Simulation summary

Formula  Theory  Result
La3TaO7(110)/ε-GaSe(0001) heterojunction  r²SCAN+rVV10 with HSE06 band edges  E_v(La3TaO7) - E_v(GaSe) -0.336 eV; E_c(La3TaO7) - E_c(GaSe) 2.81 eV
RbCaF3(110)/GaAs(110) heterojunction  r²SCAN+rVV10 with HSE06 band edges  E_v(RbCaF3) - E_v(GaAs) -5.67 eV; E_c(RbCaF3) - E_c(GaAs) 1.74 eV
WSe2(0001)/ZrSiO4(100) heterojunction  r²SCAN+rVV10 with HSE06 band edges  E_v(WSe2) - E_v(ZrSiO4) 3.59 eV; E_c(WSe2) - E_c(ZrSiO4) -1.49 eV
GeAsSe(001)/HfO2(010) (Pbca) heterojunction, lattice match 2  r²SCAN+rVV10 with HSE06 band edges  E_v(GeAsSe) - E_v(HfO2) 1.57 eV; E_c(GeAsSe) - E_c(HfO2) -2.16 eV
Pnma SrSnO3(001) on F-43m InP(110)  r²SCAN+rVV10 with HSE06 band edges  E_v(SrSnO3) - E_v(InP) -2.49 eV; E_c(SrSnO3) - E_c(InP) -0.293 eV
cubic LaAlO3(110)/Ag2O(110) heterojunction  r²SCAN+rVV10 with HSE06 band edges  E_v(LaAlO3) - E_v(Ag2O) -1.44 eV; E_c(LaAlO3) - E_c(Ag2O) 2.40 eV
tetragonal GeO2(100)/Sc2Si2O7(110) heterojunction  r²SCAN+rVV10 with HSE06 band edges  E_v(GeO2) - E_v(Sc2Si2O7) -1.11 eV; E_c(GeO2) - E_c(Sc2Si2O7) -3.75 eV
Bi4Si3O12(100)/monoclinic BiVO4(010) heterojunction  r²SCAN+rVV10 with HSE06 band edges  E_v(Bi4Si3O12) - E_v(BiVO4) -0.190 eV; E_c(Bi4Si3O12) - E_c(BiVO4) 1.51 eV